{"compound": "Cr2Pu2S5", "space_group": "P21/m", "method": "r2SCAN", "net magnetic moment μ [Bohr magnetons per atom]": 2.0}
{"compound": "KCu2NbS4", "space_group": "Ama2", "method": "r2SCAN", "net magnetic moment μ [Bohr magnetons per atom]": 0.0}
{"compound": "Pr3Ru3I", "space_group": "R-3m", "method": "r2SCAN", "remark": "4f moments left out; the magnetic order is undecided", "net magnetic moment μ [Bohr magnetons per atom]": 0.3}
{"compound": "Ta5Os4Ir7", "space_group": "P-42m", "method": "PBE", "net magnetic moment μ [Bohr magnetons per atom]": 0.0}
{"compound": "Tb2Au3Tl11", "space_group": "P4/mmm", "method": "r2SCAN", "remark": "4f moments left out", "net magnetic moment μ [Bohr magnetons per atom]": 0.0}
{"compound": "CdNpO4", "space_group": "Cmmm", "method": "r2SCAN", "net magnetic moment μ [Bohr magnetons per atom]": 0.0}
{"compound": "H30Si14C6O25", "space_group": "P1", "method": "r2SCAN+rVV10", "net magnetic moment μ [Bohr magnetons per atom]": 0.0}
{"compound": "Ni3MnCl8", "space_group": "P2/m", "method": "r2SCAN+U", "remark": "the magnetic order is undecided", "net magnetic moment μ [Bohr magnetons per atom]": 0.0}
{"compound": "Ca2MnCrO6", "space_group": "P21/c", "method": "r2SCAN+U", "remark": "the magnetic order is undecided", "net magnetic moment μ [Bohr magnetons per atom]": 0.1}
{"compound": "Cs4SnTe2Se", "space_group": "Cm", "method": "r2SCAN+rVV10", "net magnetic moment μ [Bohr magnetons per atom]": 0.0}
{"compound": "uranyl oxide", "space_group": "C2/m", "method": "r2SCAN", "net magnetic moment μ [Bohr magnetons per atom]": 0.0}
{"compound": "CsCuCd2Te3", "space_group": "P2221", "method": "r2SCAN+rVV10", "net magnetic moment μ [Bohr magnetons per atom]": 0.0}